Relaxed structures from a DFT study of S on O's site near the interface of amorphous Al2O3 on monolayer MoS2

They can include metastable forms and reference structures, such as a clean host or a free molecule. Learned potentials proposed many of the starting structures, and made any amorphous part.

A periodic cell (Al60H8Mo16O93S33, charge +2), relaxed in r2SCAN+rVV10:
210
Lattice="12.6898 0 0 0 10.9897 0 0 0 19.6064" pbc="T T T"
S 3.687 1.524 1.523
S 6.856 1.523 1.53
S 10.023 1.519 1.539
S 2.093 4.274 1.543
S 5.272 4.268 1.524
S 8.439 4.268 1.532
S 11.616 4.267 1.523
S 0.51 7.017 1.508
S 3.698 7.012 1.514
S 6.858 7.016 1.531
S 10.018 7.024 1.526
S 2.111 9.762 1.528
S 5.277 9.765 1.528
S 8.439 9.767 1.532
S 11.585 9.768 1.539
S 0.481 1.528 1.607
Mo 2.105 0.608 3.083
Mo 5.267 0.609 3.083
Mo 8.434 0.605 3.091
Mo 11.597 0.596 3.108
Mo 0.506 3.375 3.114
Mo 3.687 3.356 3.084
Mo 6.852 3.354 3.087
Mo 10.03 3.358 3.087
Mo 2.103 6.112 3.071
Mo 5.271 6.095 3.081
Mo 8.439 6.098 3.084
Mo 11.613 6.106 3.069
Mo 0.498 8.846 3.062
Mo 3.698 8.837 3.073
Mo 6.858 8.85 3.085
Mo 10.02 8.852 3.095
S 0.513 1.524 4.649
S 3.687 1.522 4.631
S 6.848 1.524 4.646
S 10.02 1.526 4.643
S 2.11 4.296 4.636
S 5.269 4.268 4.643
S 8.439 4.269 4.643
S 11.605 4.295 4.619
S 0.515 7.023 4.619
S 3.69 7.013 4.635
S 6.853 7.017 4.639
S 10.03 7.017 4.631
S 2.096 9.736 4.59
S 11.616 9.748 4.644
S 5.27 9.765 4.637
S 8.436 9.765 4.651
H 1.879 10.707 6.527
H 8.299 7.072 6.777
H 9.173 2.536 7.203
H 3.238 2.376 7.284
O 2.261 2.694 7.302
O 11.394 3.62 7.288
O 2.268 10.986 7.366
O 11.682 6.646 7.648
O 10.554 9.185 7.57
O 12.333 0.728 7.739
O 4.718 2.098 7.741
O 8.527 6.946 7.71
O 0.77 8.969 7.787
O 9.481 1.9 7.858
O 6.689 4.597 8.007
O 3.9 4.838 8.033
O 1.109 5.41 8.007
Al 12.045 4.969 8.105
Al 11.996 9.961 8.107
Al 1.334 1.379 8.165
Al 11.338 2.163 8.22
Al 0.798 7.216 8.225
Al 10.248 7.595 8.151
O 2.755 7.634 8.253
Al 5.287 3.648 8.388
Al 2.256 4.133 8.388
Al 2.582 9.458 8.359
O 4.515 9.971 8.355
O 5.631 7.195 8.516
Al 7.131 6.129 8.61
Al 5.174 0.683 8.676
Al 3.984 6.461 8.707
O 6.826 1.21 9.12
O 0.439 2.783 9.138
Al 5.484 8.792 9.289
Al 8.546 1.585 9.351
O 2.316 1.176 9.623
O 11.606 4.905 9.844
O 10.127 7.248 9.856
O 0.249 7.391 9.943
O 12.013 10.008 9.883
O 9.338 0.14 10.002
O 10.867 2.032 9.98
O 2.606 3.831 10.088
O 6.803 9.518 10.097
O 2.214 9.735 10.122
O 5.259 3.444 10.189
O 7.574 6.253 10.329
O 4.833 0.618 10.471
O 3.769 6.173 10.46
Al 1.596 2.474 10.598
O 8.03 2.672 10.668
Al 11.701 3.395 10.748
Al 11.571 6.472 10.734
Al 0.694 8.966 10.699
Al 11.138 0.344 10.76
O 4.664 8.61 10.834
Al 3.108 0.232 10.913
Al 6.21 1.98 10.891
Al 8.13 10.274 10.894
Al 4.002 4.47 11.081
Al 8.929 7.189 11.254
O 0.07 0.874 11.437
Al 3.494 7.552 11.584
O 8.978 8.927 11.615
Al 5.58 10.025 11.711
O 0.456 3.246 11.818
Al 6.82 5.708 11.839
O 7.017 0.297 11.941
O 1.828 7.889 12.026
O 2.548 1.682 12.104
Al 8.811 3.247 12.11
O 10.521 3.709 12.085
O 10.304 6.41 12.112
O 5.289 5.047 12.333
O 12.615 5.742 12.279
O 10.358 0.041 12.427
O 3.852 10.387 12.366
O 2.913 4.318 12.585
S 12.123 8.831 12.571
O 5.828 2.378 12.654
O 7.685 4.422 12.732
O 7.78 6.894 12.751
Al 0.747 1.532 12.921
Al 10.021 9.36 12.935
Al 1.04 4.413 13.116
Al 10.978 5.115 13.166
Al 0.717 7.083 13.237
O 6.151 9.15 13.188
O 8.761 1.969 13.289
O 4.064 7.166 13.254
Al 3.237 2.73 13.606
Al 7.032 1.363 13.664
O 1.389 0.056 13.844
Al 10.253 1.182 13.755
Al 6.065 3.92 13.755
Al 3.126 10.827 13.847
Al 3.546 5.586 13.96
O 11.974 1.574 14.089
O 1.473 2.863 14.13
O 1.724 5.83 14.105
Al 8.126 5.894 14.172
Al 4.898 8.419 14.161
O 12.192 4.405 14.373
O 9.655 4.97 14.377
O 9.151 9.019 14.384
O 3.77 1.292 14.604
O 4.308 3.943 14.551
O 6.565 5.381 14.825
O 12.283 7.091 14.754
Al 7.382 9.316 14.769
O 6.864 0.053 14.864
O 6.826 2.717 14.876
O 3.613 9.487 14.901
O 11.633 9.806 15.141
Al 0.233 10.954 15.157
O 9.726 0.52 15.251
Al 12.579 2.837 15.396
O 6.006 8.319 15.509
O 3.762 6.046 15.731
Al 0.016 5.638 15.807
O 8.411 6.69 15.86
Al 9.862 4.312 16.034
Al 12.493 8.369 16.016
Al 9.934 9.848 16.004
O 10.776 2.825 16.23
O 1.134 9.6 16.236
O 0.494 1.311 16.292
Al 4.09 1.444 16.355
Al 4.255 4.451 16.432
Al 9.96 6.982 16.488
Al 2.875 9.539 16.496
O 8.177 9.718 16.521
Al 6.958 2.833 16.64
O 0.638 4.101 16.553
Al 6.993 5.57 16.625
O 10.973 5.588 16.639
Al 7.031 0.116 16.723
Al 9.808 1.428 16.741
O 3.292 2.949 16.759
O 8.288 4.215 16.801
O 0.964 6.956 16.782
O 5.707 1.4 16.948
O 10.831 8.374 16.875
Al 2.702 6.661 17.036
O 5.832 4.176 17.075
O 3.025 0.204 17.17
O 8.125 1.539 17.207
Al 5.563 8.161 17.206
O 3.638 8.193 17.354
O 10.495 0.03 17.559
Al 1.973 3.752 17.604
Al 1.388 0.773 17.689
O 6.309 6.742 17.739
O 5.888 9.876 17.726
O 2.938 5.161 17.922
H 11.303 10.903 18.083
H 5.267 10.333 18.304
O 1.551 2.337 18.605
H 0.51 9.849 18.778
O 0.433 10.805 18.764
H 0.989 2.342 19.4

A periodic cell (Al60H8Mo16O93S33, charge +2), relaxed in r2SCAN+rVV10:
210
Lattice="12.6898 0 0 0 10.9897 0 0 0 19.6064" pbc="T T T"
S 3.653 1.613 1.513
S 6.815 1.614 1.505
S 9.986 1.612 1.508
S 2.056 4.366 1.512
S 5.232 4.36 1.501
S 8.399 4.362 1.495
S 11.582 4.364 1.489
S 0.477 7.12 1.482
S 3.661 7.106 1.494
S 6.816 7.11 1.507
S 9.976 7.121 1.494
S 2.076 9.859 1.519
S 5.24 9.858 1.509
S 8.398 9.858 1.506
S 11.541 9.859 1.526
S 0.441 1.618 1.594
Mo 2.065 6.206 3.048
Mo 11.578 6.203 3.035
Mo 2.069 0.705 3.077
Mo 5.234 0.7 3.07
Mo 8.397 0.698 3.063
Mo 11.556 0.69 3.089
Mo 3.65 3.447 3.066
Mo 6.818 3.447 3.061
Mo 0.466 3.472 3.087
Mo 9.993 3.459 3.052
Mo 5.234 6.187 3.063
Mo 8.402 6.19 3.056
Mo 0.459 8.94 3.052
Mo 3.662 8.928 3.059
Mo 6.822 8.941 3.068
Mo 9.978 8.944 3.074
S 0.467 1.624 4.641
S 3.654 1.616 4.624
S 6.818 1.619 4.627
S 9.98 1.632 4.612
S 2.066 4.388 4.62
S 5.235 4.357 4.624
S 8.407 4.362 4.619
S 11.565 4.402 4.599
S 0.473 7.111 4.605
S 3.649 7.102 4.619
S 6.821 7.105 4.622
S 9.995 7.105 4.609
S 2.056 9.831 4.587
S 11.573 9.845 4.635
S 5.235 9.854 4.625
S 8.398 9.861 4.634
H 1.902 10.78 6.538
H 8.376 6.989 6.765
H 8.898 1.91 6.904
H 3.182 2.319 7.289
O 2.23 2.668 7.348
O 11.487 3.519 7.27
O 2.207 0.004 7.432
O 9.367 1.722 7.721
O 11.718 6.535 7.713
O 8.577 6.893 7.708
O 10.584 9.116 7.71
O 4.74 2.1 7.783
O 12.284 0.664 7.871
O 0.77 8.918 7.921
Al 11.137 2.049 8.044
O 6.755 4.577 8.017
O 3.99 4.847 7.984
O 1.154 5.362 8.04
Al 12.099 4.833 8.169
Al 10.285 7.501 8.174
Al 1.273 1.39 8.258
Al 2.369 4.151 8.329
Al 0.787 7.141 8.253
O 2.8 7.622 8.282
Al 2.59 9.447 8.348
Al 12 9.894 8.251
O 4.541 9.993 8.315
Al 5.359 3.636 8.383
O 5.696 7.199 8.47
Al 7.181 6.11 8.603
Al 5.234 0.683 8.671
Al 4.062 6.464 8.662
O 6.881 1.227 9.144
Al 5.54 8.81 9.195
O 0.467 2.76 9.288
Al 8.641 1.592 9.363
O 2.332 1.197 9.675
O 10.663 2.037 9.79
O 11.643 4.753 9.905
O 10.151 7.129 9.878
O 9.353 0.07 9.995
O 2.736 3.875 10.03
O 0.257 7.301 9.992
O 6.857 9.524 9.999
O 2.236 9.754 10.108
O 12.047 9.94 10.096
O 5.363 3.47 10.212
O 7.576 6.229 10.346
O 3.914 6.17 10.443
O 4.879 0.605 10.477
Al 1.74 2.579 10.614
Al 11.033 0.339 10.743
O 8.081 2.662 10.679
Al 11.834 3.103 10.703
Al 11.579 6.326 10.727
Al 0.778 8.869 10.677
O 4.728 8.667 10.752
Al 3.145 0.218 10.892
Al 6.296 1.973 10.879
Al 8.146 10.215 10.867
Al 4.098 4.46 11.061
Al 8.968 7.106 11.259
O 12.406 1.224 11.437
Al 3.627 7.582 11.494
O 8.993 8.854 11.582
Al 5.605 10.058 11.665
O 7.068 0.266 11.919
O 0.606 3.321 11.853
Al 6.845 5.686 11.86
O 1.938 7.933 11.872
O 2.544 1.646 12.119
Al 8.882 3.223 12.105
O 10.631 3.56 12.125
O 10.325 6.292 12.13
O 12.675 5.724 12.309
O 3.865 10.361 12.348
O 5.302 5.069 12.429
O 10.323 10.97 12.44
O 3.021 4.22 12.543
O 5.888 2.345 12.655
O 7.722 4.39 12.724
S 12.13 8.877 12.724
O 7.815 6.863 12.773
Al 0.691 1.616 12.866
Al 9.957 9.325 12.929
Al 1.053 6.957 12.992
Al 1.151 4.407 13.147
Al 11.018 5.007 13.146
O 6.185 9.16 13.139
O 4.115 7.219 13.172
O 8.78 1.942 13.272
Al 3.258 2.698 13.617
Al 10.265 1.161 13.75
Al 7.081 1.321 13.666
O 1.341 0.1 13.751
Al 6.132 3.842 13.778
Al 3.791 5.543 13.816
Al 3.086 10.847 13.791
O 1.932 5.827 13.966
O 11.972 1.62 14.125
O 12.686 7.92 14.051
Al 4.899 8.482 14.1
O 1.487 2.897 14.182
Al 8.154 5.845 14.174
O 9.686 4.911 14.388
O 9.143 8.991 14.391
O 4.365 3.869 14.547
O 12.246 4.541 14.504
O 3.747 1.266 14.615
O 6.593 5.321 14.818
Al 7.375 9.286 14.757
O 3.608 9.517 14.846
O 6.865 0.016 14.867
O 6.887 2.663 14.898
Al 0.255 0.029 15.124
O 9.675 0.544 15.248
O 11.608 9.94 15.166
Al 12.591 2.799 15.452
O 5.985 8.302 15.459
O 3.859 6.033 15.609
O 8.391 6.635 15.875
Al 12.517 8.5 15.857
Al 9.798 4.266 16.049
Al 9.925 9.869 15.982
Al 12.561 5.434 16.083
O 1.177 9.625 16.118
O 0.533 1.311 16.31
O 10.767 2.817 16.267
Al 4.084 1.422 16.367
Al 4.244 4.432 16.372
O 0.819 6.92 16.38
Al 2.891 9.57 16.448
O 8.179 9.668 16.522
Al 6.954 5.515 16.624
Al 9.848 6.986 16.638
Al 7.019 0.07 16.73
Al 6.937 2.78 16.669
O 0.575 3.986 16.731
O 10.883 5.584 16.707
O 10.884 8.303 16.69
Al 9.792 1.4 16.77
O 3.294 2.939 16.762
O 8.255 4.178 16.84
Al 2.657 6.651 16.765
O 5.702 1.364 16.944
O 5.8 4.133 17.058
Al 5.505 8.105 17.146
O 3.027 0.192 17.182
O 8.11 1.493 17.24
O 3.56 8.143 17.226
O 10.467 10.958 17.541
Al 1.398 0.751 17.722
Al 2.013 3.704 17.681
O 6.265 6.706 17.695
O 5.821 9.815 17.666
O 2.842 5.221 17.752
H 11.297 10.815 18.037
H 5.351 10.208 18.411
O 0.325 10.719 18.581
O 1.639 2.278 18.66
H 0.566 10.123 19.292
H 1.089 2.265 19.475

A periodic cell (Al60H8Mo16O93S33, charge +2), relaxed in r2SCAN+rVV10:
210
Lattice="12.6898 0 0 0 10.9897 0 0 0 19.6064" pbc="T T T"
S 3.714 1.509 1.518
S 6.886 1.507 1.527
S 10.052 1.502 1.54
S 11.644 4.25 1.523
S 2.122 4.259 1.54
S 5.302 4.251 1.52
S 8.47 4.25 1.531
S 0.537 7.001 1.505
S 3.726 6.996 1.508
S 6.888 6.998 1.525
S 10.047 7.007 1.524
S 2.137 9.747 1.524
S 5.306 9.748 1.524
S 8.469 9.75 1.529
S 11.613 9.752 1.538
S 0.509 1.512 1.607
Mo 2.134 0.592 3.08
Mo 5.296 0.593 3.077
Mo 8.463 0.588 3.09
Mo 11.626 0.579 3.109
Mo 3.716 3.341 3.08
Mo 6.88 3.338 3.084
Mo 10.058 3.341 3.088
Mo 0.535 3.359 3.114
Mo 2.132 6.097 3.066
Mo 5.301 6.079 3.075
Mo 8.467 6.082 3.08
Mo 11.641 6.088 3.068
Mo 0.525 8.83 3.059
Mo 3.726 8.821 3.067
Mo 6.887 8.833 3.08
Mo 10.047 8.835 3.093
S 0.544 1.507 4.647
S 3.719 1.506 4.625
S 6.875 1.507 4.642
S 10.047 1.508 4.644
S 2.141 4.282 4.631
S 5.298 4.253 4.638
S 8.465 4.252 4.64
S 11.634 4.276 4.617
S 0.544 7.006 4.615
S 3.721 6.998 4.63
S 6.879 7 4.633
S 10.059 7.001 4.626
S 2.124 9.718 4.583
S 5.298 9.749 4.631
S 8.463 9.747 4.648
S 11.643 9.73 4.643
H 1.97 10.7 6.498
H 8.426 6.804 6.705
H 3.305 2.382 7.238
O 2.325 2.687 7.242
H 9.287 2.607 7.265
O 11.407 3.639 7.27
O 2.346 10.976 7.345
O 11.703 6.66 7.637
O 10.601 9.195 7.585
O 4.761 2.076 7.721
O 8.602 6.823 7.655
O 12.39 0.731 7.761
O 0.817 8.975 7.794
O 9.563 1.925 7.889
O 6.71 4.559 8.003
O 3.903 4.791 8.034
O 1.127 5.42 7.999
Al 1.405 1.38 8.116
Al 12.062 4.983 8.096
Al 10.25 7.597 8.127
Al 12.045 9.968 8.127
Al 0.82 7.219 8.223
Al 11.434 2.202 8.253
O 2.794 7.617 8.255
Al 2.669 9.444 8.33
O 4.607 9.943 8.315
Al 5.306 3.62 8.397
Al 2.23 4.094 8.387
O 5.667 7.149 8.414
Al 5.223 0.66 8.642
Al 7.168 6.102 8.578
Al 4.04 6.432 8.645
O 0.528 2.837 9.024
O 6.875 1.183 9.084
Al 5.715 8.78 9.141
Al 8.592 1.57 9.342
O 7.321 9.223 9.432
O 2.339 1.226 9.604
O 11.594 4.921 9.833
O 10.108 7.249 9.832
O 0.23 7.41 9.933
O 12.071 10.012 9.913
O 9.45 0.165 10
O 10.974 2.082 10.021
O 2.597 3.855 10.103
O 2.286 9.781 10.062
O 5.285 3.397 10.205
O 7.585 6.194 10.312
O 4.839 0.609 10.441
O 3.961 6.182 10.423
Al 1.553 2.482 10.584
Al 8.191 10.116 10.616
O 8.073 2.649 10.662
Al 11.535 6.501 10.707
Al 0.768 8.984 10.653
Al 11.203 0.368 10.777
Al 11.639 3.487 10.839
O 4.997 8.684 10.786
Al 3.114 0.273 10.874
Al 6.284 1.895 10.873
Al 4.022 4.451 11.056
Al 8.904 7.193 11.229
O 0.167 0.917 11.397
Al 3.749 7.616 11.469
O 7.034 0.113 11.613
O 9.027 8.922 11.607
O 2.042 7.897 11.743
O 0.439 3.28 11.824
Al 6.821 5.669 11.818
Al 5.539 10.118 11.818
O 2.567 1.709 12.115
Al 8.802 3.233 12.126
O 10.483 3.784 12.149
O 10.295 6.461 12.116
O 12.613 5.756 12.219
O 3.8 10.369 12.337
O 5.288 5.009 12.357
O 10.491 10.988 12.455
O 2.911 4.339 12.575
O 5.967 2.283 12.665
O 7.743 6.892 12.72
S 12.308 8.816 12.673
O 7.68 4.408 12.752
Al 0.964 7.072 12.834
Al 0.743 1.568 12.928
Al 10.083 9.321 12.94
Al 1.017 4.447 13.138
Al 10.948 5.219 13.235
O 4.148 7.212 13.182
O 8.772 1.912 13.27
O 6.122 9.244 13.262
Al 3.208 2.757 13.608
Al 10.261 1.128 13.775
Al 7.095 1.456 13.82
Al 6.078 3.938 13.773
Al 3.099 10.859 13.828
O 1.372 0.11 13.872
Al 3.595 5.615 13.861
O 1.744 5.97 13.956
O 11.954 1.622 14.083
O 1.458 2.91 14.139
Al 8.101 5.94 14.183
Al 4.882 8.446 14.195
O 12.196 4.47 14.381
O 9.625 4.984 14.437
O 9.139 9.056 14.383
O 4.317 3.942 14.528
O 3.768 1.312 14.588
O 6.542 5.422 14.832
Al 7.375 9.356 14.806
O 6.839 0.102 14.898
O 6.852 2.797 14.944
O 3.561 9.503 14.878
O 11.636 7.024 14.984
O 11.574 9.859 15.144
Al 0.205 10.97 15.172
O 9.68 0.54 15.284
Al 12.511 2.862 15.41
O 5.98 8.356 15.54
O 3.73 6.075 15.637
O 8.44 6.733 15.819
Al 12.483 5.631 15.908
Al 12.367 8.402 15.998
Al 9.771 4.342 16.133
Al 10.137 7.005 16.127
Al 9.887 9.865 16.077
O 10.712 2.851 16.228
O 1.066 9.611 16.236
O 0.443 1.339 16.301
Al 4.048 1.479 16.345
Al 4.215 4.494 16.389
Al 2.809 9.57 16.47
O 8.118 9.768 16.541
O 0.555 4.117 16.576
Al 6.988 5.643 16.637
O 0.889 6.979 16.585
Al 6.904 2.898 16.719
O 3.244 2.989 16.721
Al 6.981 0.161 16.763
Al 9.755 1.461 16.763
O 10.871 5.531 16.82
O 8.206 4.252 16.887
Al 2.63 6.692 16.903
O 10.744 8.43 16.927
O 5.656 1.452 16.968
O 2.976 0.235 17.142
O 5.768 4.245 17.084
O 8.073 1.58 17.248
Al 5.508 8.201 17.225
O 3.566 8.207 17.304
O 10.439 0.082 17.607
Al 1.929 3.786 17.574
Al 1.351 0.811 17.693
O 5.812 9.922 17.742
O 2.867 5.224 17.834
O 6.27 6.793 17.754
H 11.242 10.949 18.131
H 5.187 10.38 18.313
O 1.542 2.374 18.602
H 0.441 9.874 18.71
O 0.434 10.83 18.787
H 0.988 2.391 19.401

A periodic cell (Al60H8Mo16O93S33, charge +2), relaxed in HSE06+D3(BJ):
210
Lattice="12.6898 0 0 0 10.9897 0 0 0 19.6064" pbc="T T T"
S 3.874 1.611 1.596
S 7.046 1.61 1.607
S 10.213 1.609 1.612
S 2.283 4.36 1.601
S 5.462 4.357 1.597
S 8.63 4.359 1.599
S 11.805 4.365 1.589
S 0.7 7.115 1.587
S 3.885 7.101 1.591
S 7.046 7.107 1.609
S 10.201 7.12 1.604
S 11.763 9.844 1.641
S 2.289 9.851 1.604
S 5.465 9.854 1.609
S 8.627 9.852 1.614
S 0.675 1.618 1.668
Mo 2.293 0.699 3.139
Mo 5.456 0.697 3.143
Mo 8.627 0.693 3.148
Mo 3.874 3.443 3.135
Mo 7.045 3.445 3.142
Mo 10.222 3.454 3.138
Mo 2.29 6.198 3.127
Mo 5.459 6.183 3.14
Mo 8.63 6.185 3.141
Mo 11.804 6.201 3.12
Mo 0.688 8.934 3.138
Mo 3.884 8.926 3.133
Mo 11.788 0.688 3.161
Mo 0.697 3.466 3.153
Mo 7.047 8.94 3.15
Mo 10.199 8.936 3.168
S 2.29 9.832 4.642
S 0.695 1.62 4.68
S 3.871 1.613 4.668
S 7.041 1.616 4.684
S 10.216 1.625 4.676
S 2.292 4.379 4.671
S 5.456 4.353 4.677
S 8.634 4.356 4.682
S 11.804 4.396 4.652
S 0.701 7.104 4.67
S 3.874 7.099 4.673
S 7.043 7.101 4.678
S 10.219 7.095 4.678
S 11.801 9.845 4.697
S 5.455 9.853 4.681
S 8.618 9.858 4.702
H 2.067 10.887 6.524
H 8.366 6.969 6.769
H 8.679 1.806 6.909
O 11.36 3.558 7.241
H 3.133 2.282 7.284
O 2.199 2.623 7.382
O 2.124 0.001 7.48
O 9.208 1.768 7.705
O 4.801 2.054 7.715
O 8.564 6.806 7.7
O 10.515 9.062 7.732
O 12.158 0.72 7.788
O 11.679 6.516 7.792
O 3.899 4.773 7.949
Al 10.979 2.079 7.955
O 6.69 4.556 8.055
O 1.112 5.351 8.061
O 0.685 8.961 8.116
Al 1.141 1.402 8.24
Al 12.08 4.777 8.183
Al 10.217 7.452 8.204
O 2.695 7.588 8.213
Al 11.876 9.96 8.188
Al 0.755 7.13 8.264
O 5.568 7.133 8.348
Al 2.596 9.439 8.346
O 4.442 9.925 8.308
Al 5.292 3.606 8.379
Al 2.29 4.103 8.371
Al 5.187 0.624 8.617
Al 7.089 6.124 8.562
Al 3.97 6.407 8.567
Al 5.535 8.742 9.087
O 7.103 9.303 9.114
O 6.877 0.991 9.204
O 0.399 2.895 9.206
Al 8.597 1.635 9.391
O 10.557 2.083 9.719
O 1.967 1.133 9.762
O 11.536 4.762 9.892
O 9.269 0.117 10.042
O 10.073 7.078 9.969
O 0.187 7.351 9.992
O 11.944 10.087 10.011
O 2.707 3.844 10.061
O 2.29 9.691 10.111
O 5.293 3.391 10.19
O 4.635 0.751 10.311
O 3.986 6.124 10.341
O 7.514 6.309 10.286
Al 7.75 10.308 10.326
Al 0.645 9.038 10.364
Al 1.599 2.64 10.621
Al 11.577 6.346 10.607
O 7.921 2.568 10.741
Al 11.715 3.123 10.676
Al 10.928 0.366 10.769
O 4.953 8.605 10.822
Al 3.032 0.267 10.861
Al 6.101 1.847 10.902
Al 4.095 4.458 11.062
Al 8.822 7.409 11.182
O 12.287 1.387 11.418
Al 3.786 7.421 11.501
O 8.305 9.054 11.465
O 6.723 0.121 11.644
O 2.043 7.357 11.703
O 0.479 3.547 11.796
Al 6.971 5.559 11.766
O 10.408 3.507 12.049
Al 5.451 9.934 11.955
O 2.462 1.742 12.077
Al 8.714 3.036 12.187
O 5.389 5.041 12.277
O 3.777 10.422 12.334
O 11.77 6.004 12.36
O 10.408 8.036 12.366
O 10.34 10.86 12.445
O 2.926 4.37 12.598
S 1.201 8.455 12.559
O 5.778 2.311 12.703
O 8.092 6.677 12.66
O 7.686 4.292 12.801
Al 9.431 9.393 12.768
Al 0.647 1.612 12.874
Al 1.091 4.359 13.228
Al 10.929 4.705 13.218
O 4.044 7.105 13.256
Al 11.85 7.713 13.261
O 8.661 1.745 13.393
O 5.983 9.076 13.379
Al 3.218 2.722 13.608
O 1.318 0.129 13.711
Al 10.213 0.981 13.781
Al 5.999 4.011 13.773
Al 3.033 10.819 13.832
Al 6.891 1.465 13.859
Al 3.346 5.611 14.008
O 11.892 1.513 14.057
O 1.453 2.796 14.117
Al 8.18 5.817 14.197
O 12.178 4.234 14.33
O 1.552 5.642 14.328
Al 4.726 8.293 14.336
O 9.653 4.809 14.415
O 8.832 9.22 14.386
O 12.015 9.332 14.418
O 3.721 1.272 14.604
O 4.255 4.002 14.554
O 6.576 5.475 14.813
O 6.646 0.116 14.943
O 6.733 2.833 14.937
O 11.728 6.916 14.863
Al 7.123 9.375 14.874
O 3.46 9.466 14.899
Al 0.131 10.838 14.963
O 10.009 0.306 15.368
Al 12.474 2.724 15.436
Al 0.096 5.532 15.648
O 3.746 6.153 15.708
O 8.575 6.7 15.748
O 5.831 8.362 15.661
Al 12.503 8.344 15.908
Al 10.264 6.908 16.06
O 0.315 1.164 16.211
Al 9.833 4.283 16.181
O 1.005 9.655 16.23
Al 9.583 9.749 16.165
O 10.687 2.745 16.266
Al 3.994 1.464 16.375
Al 4.186 4.515 16.432
O 0.573 4.002 16.517
Al 2.749 9.565 16.508
Al 6.986 5.656 16.639
O 0.902 6.987 16.558
O 10.786 8.484 16.622
O 7.897 9.755 16.61
Al 6.887 2.922 16.695
O 3.252 2.992 16.727
O 11.011 5.476 16.701
Al 6.838 0.194 16.82
Al 9.777 1.332 16.809
O 8.219 4.26 16.851
O 5.604 1.506 17.018
Al 2.615 6.7 16.977
O 2.902 0.229 17.135
O 8.059 1.554 17.095
O 5.772 4.288 17.064
O 3.501 8.221 17.387
Al 5.459 8.207 17.357
Al 1.214 0.702 17.631
Al 1.903 3.718 17.58
O 2.818 5.184 17.815
O 6.323 6.818 17.759
O 5.692 9.949 17.83
O 10.19 10.907 17.768
H 11.049 10.737 18.187
O 1.449 2.281 18.512
H 5.196 10.333 18.556
O 0.225 10.78 18.682
H 0.503 10.072 19.257
H 1.056 2.24 19.403
